DFT results

[r2SCAN+rVV10] cubic ReP₂H₈Br₆ (Fm3̄m): energy of formation = -0.30 eV per atom
[HSE06] monoclinic CuKCl₄ (P2₁/c): computed least direct gap = 1.97 eV, computed band gap with spin-orbit coupling = 1.93 eV
[r2SCAN] rhombohedral GeTaP₃O₁₂ (R3c): density = 3.98 g/cm³
[r2SCAN] triclinic La₂Ba₂Si₄O₁₃ (P1̄): mean Bader charge (Ba) = 1.66 e, mean Bader charge (La) = 2.26 e, mean Bader charge (Si) = 3.30 e, mean Bader charge (O) = -1.62 e
[r2SCAN+rVV10 shifted to the HSE06 gap] tetragonal MnZnTe₂ (P4̄m2): refractive index at long wavelengths = 2.64, electronic permittivity = 6.97, refractive index at 589 nm = 2.90, birefringence at long wavelengths = 0.017, birefringence at 589 nm = 0.039, onset of direct absorption at 1 per μm = 2.65 eV
[r2SCAN shifted to the HSE06 gap] Lu2Mo3O12 (P-421m): refractive index at 589 nm (across c) = 1.98, refractive index at 589 nm (along c) = 2.01
[r2SCAN] rhombohedral VCuS₂ (R3m): elastic constant (C11) = 150 GPa, elastic constant (C12) = 32.6 GPa, elastic constant (C13) = 61.1 GPa, elastic constant (C33) = 268 GPa, elastic constant (C44) = 50.8 GPa, elastic constant (C14) = 10.8 GPa
[r2SCAN] tetragonal AgSc₃N (I4/mcm): absorption of a small sphere in water (400 to 700 nm) = 16 μm²/μm³, absorption of a small sphere in water (700 to 1350 nm) = 7.3 μm²/μm³